DFT results

According to r2SCAN+rVV10, orthorhombic RuV2O7 [Cmmm] has a computed band gap of 0.52 eV.
At the HSE06+D3 level, rhombohedral ZnTe [R3m] shows a computed band gap of 2.45 eV. As measured, ZnTe (F-43m) has a band gap of 2.26 eV (298 K).
According to r2SCAN, SrPtSe2 [Immm] has a computed band gap of 0.41 eV.
According to HSE06, Rb2NiCr2Te4 [Fmmm] has a computed band gap of 1.44 eV.
According to r2SCAN, monoclinic AgGa2ZrO6 [P21/c] has a computed band gap of 0.30 eV.
According to r2SCAN, MnFe2B2 [P4/mbm] has a computed band gap of 0.00 eV.
At the r2SCAN level, cubic Ca3Hf2Ge [Fd-3m] shows a computed band gap of 0.00 eV.
At the r2SCAN+U level, RbFeO2 [Pbca] shows a computed band gap of 3.66 eV.
At the r2SCAN level, orthorhombic Co5Pt2Ga [Amm2] shows a computed band gap of 0.00 eV.
At the r2SCAN+U level, Na2CuO2 [Cmc21] shows a computed band gap of 1.97 eV.
At the r2SCAN level, orthorhombic TbH3 [Pmmn] (remark: 4f levels left out) shows a computed band gap of 1.12 eV.
At the r2SCAN level, orthorhombic YGa3O6 [Pbca] shows a computed band gap of 3.41 eV.
At the HSE06 level, monoclinic Mg3MnScN4 [P21/m] shows a computed band gap of 1.39 eV.
At the r2SCAN+U level, MoSbO4 [Pna21] shows a computed band gap of 0.87 eV.
According to HSE06, monoclinic CsBiSe2 [C2/c] has a computed band gap of 2.21 eV.
According to r2SCAN+rVV10, InGeSb [Pmn21] has a computed band gap of 0.00 eV.